## TiN(001)/m-HfO2(010)/TiN(001) (+7.5 O/nm²), Ti atom (bonded to 2 O at 1.87 to 2.01 Å and 5 N at 2.09 to 2.40 Å; in the electrode's outer plane) in a stack
PBEsol ΔSCF on r²SCAN geometries results
remark: atoms' shifts narrowly missed their lab check; one small model of the interface
Ti 2p3/2 BE (vs. E_F, calibrated to one measured line): 456.55 eV
Ti 2p BE shift vs. the electrode-interior average: 0.97 eV
initial-state Ti 2p CLS (vs. electrode interior average): 0.81 eV
final-state component of the Ti 2p CLS (vs. mean line in the electrode interior): 0.16 eV

## cluster of 4 Cu atoms on Si(111) terminated by a single H on each top Si atom, lowest form found, unreacted with the surface
rev-vdW-DF2 results
remark: the same calculation in r2SCAN+rVV10 missed its lab check; rests on an intact structure that is metastable against reacting with the surface
energy per atom relative to the bulk metal: 1.40 eV
E_bind per atom, free-atom reference (positive = stable): 2.20 eV
energy to split into supported clusters of 2 and 2 atoms: 1.61 eV

## the reaction Mo(N(CH3)2)4* + O* → Mo(CH3NCH2)(N(CH3)2)3* + OH* on Mo(321)
rev-vdW-DF2 results
d(C–H) at the transition state for the bond being cleaved: 1.49 Å
r(H···O) of the newly forming bond in the transition structure: 1.17 Å
magnitude of the TS imaginary frequency with the slab atoms held fixed: 1168 cm^-1
net Bader charge of the adsorbate at the transition state: -1.47 e
ZPE(TS) − ZPE(reactant state): -0.12 eV

## a-TiO2 slab with 4.1 surface OH per nm², reaction [C4H9S]* + Ti(NMe2)4 → NMe2* + [C4H9S]Ti(NMe2)3 (Ti(NMe2)4 = tetrakis(dimethylamido)titanium) at a full inhibitor layer of butanethiol (bound by BuSH + OH* → C4H9S* + H2O; 2.7 per nm²), 1.46 nm² cell, gas at 10 Pa
transition-state theory on optB88-vdW//r²SCAN+rVV10 results
remark: not checked against measurements; in the adsorbed product the ligand only bridges to the surface; one patch of a glass that a learned potential made; with estimated vibrations
E_a for desorption of the gaseous product (Arrhenius, 250 °C): 1.83 eV
log10 of the desorption rate constant of the gaseous product in s⁻¹ at 250 °C: 6.2

## 4H-silicon carbide, substitutional Pt impurity at the Si site (PtSi), on the hexagonal site of Si, net spin 3 μB at charge -1 and 2 μB at charge -2
HSE06 results
remark: from an extrapolated curve; such barriers missed their lab check, and real ones can be far lower
classical electron trapping barrier from configuration-coordinate potential energy curves, defect charge -1 before capture: 0.05 eV

## sulfur occupying one tungsten site in a single layer of 2H-WS2 in vacuum with both in-plane lattice constants expanded by 2%
HSE06 results
remark: such values missed their lab check
acceptor ionization energy (0/-): 1.52 eV
acceptor level (0/-) below E_c: 0.36 eV
CTL (0/-1) w.r.t. vacuum: -4.51 eV

## gaseous GeMe2(CF3), name: dimethyl(trifluoromethyl)germanium
ωB97X-D3(BJ) results
smallest germanium–carbon internuclear separation (central atom to ligand): 1.953 Å
max. central atom-ligand distance d(Ge-C): 2.021 Å
smallest carbon–germanium–carbon angle: 105 °
widest C–Ge–C angle: 113 °

## gaseous AlMe3(PMe3), name: trimethyl(trimethylphosphine)aluminium
B2GP-PLYP-D3(BJ)//ωB97X-D3(BJ) results
remark: not checked against measurements
IP_vert: 8.74 eV
IE_ad: 7.64 eV

## copper (Cu) [Fm-3m], O_i–S_Cu defect pair, 108-site supercell, 3.85 Å apart, sharing 1 host neighbour, O beside 6 Cu
r2SCAN results
remark: not checked against measurements
binding energy E_b (positive values indicate an attractive interaction): -0.001 eV

## O vacancy in a stack of amorphous HfO2 sandwiched between W(110) electrodes, with an excess of 6.2 O per nm², 1.5 Å from the electrode's outer plane at interface 1, at a site bonded to 1 Hf + 2 W, 8.8×10¹³ per cm²
r2SCAN results
remark: one site in one model; not checked against measurements
formation energy with E_F at the electrode Fermi level, relative to O2 molecules: 4.29 eV
O scavenging energy with the electrode interior taking up this site's O interstitially (negative = energy gain): 4.36 eV
ΔE(O: this site → nearer interface), negative if favorable: 0.27 eV

## BuOH adsorbed on bare θ-TaN(0001), ending in Ta, coverage 1.12 per nm², reacted: split into C4H9O (on Ta) and H (on Ta), 1 O-H bond opened
vdW-DF2 results
remark: the same calculation in r2SCAN+rVV10 missed its lab check; the surface is metastable, as it has a lower form; other products may be lower
energy change on reactive adsorption of the gas-phase molecule (negative if exothermic): -3.32 eV

## Al-terminated CsCl-type NiAl(100) roughened by a compact island of about half a monolayer of its own atoms, 131 Å² surface cell
PBEsol + Boltzmann transport results
remark: the same calculation in r2SCAN missed its lab check on pure metals
diffuse scattering fraction 1 - p (0 for specular scattering): 0.826
(ρ_film − ρ_0)·t/2 for a thick film with two identical surfaces: 9.47 μΩ cm nm

## α-In2Se3 bilayer with outward-facing fourfold-coordinated sides along the AbBcA BaCcB → AbBcA CbAaC sliding path, at +1% biaxial strain, sites lettered from the bottom, anions in capitals
optB86b-vdW results
remark: not checked against measurements; sensitive to the choice of valence shells
E_DW (shear wall, FK model): 0.699 eV/nm
tensile domain wall energy (Frenkel-Kontorova model): 1.252 eV/nm
domain wall width w_tensile (FK model): 5.53 nm

## Mo2OsB2 [Pnnm], r2SCAN structure, axes c < a < b
r²SCAN+SOC + Boltzmann transport with a constant mean free path results
remark: the same calculation in r2SCAN missed its lab check
effective carrier density derived from the magnitude of the averaged Hall coefficient at 295 K: 29.5 ×10²² cm⁻³
Hall-effect mobility at 295 K per nm of carrier mean free path: 0.149 cm2/V·s

## (Lu, Ta) co-doped monoclinic Hf0.5Zr0.5O2 (P21/c) with 6.25% Lu and 6.25% Ta on the cation sites, stress-free, one quasi-random Hf14Zr14Lu2Ta2O64 cell
r2SCAN results
ε_r^S (static, mean): 19.2
smallest eigenvalue of the static ε_r tensor at zero strain change: 15.7
middle principal static relative permittivity at fixed strain: 20.1
greatest principal value of the static relative permittivity tensor at zero strain change: 21.8

## isolated Tc⁰–Bi⁰ atom pair, lowest electronic state found, relative to the separate atoms
scalar-relativistic ωB97M-V results
remark: not checked against measurements; lacks spin-orbit coupling, which matters here
interaction energy ΔE_int at 2 Å: 2.474 eV
interaction energy ΔE_int at 2.2 Å: -0.430 eV
interaction energy ΔE_int at 2.4 Å: -1.457 eV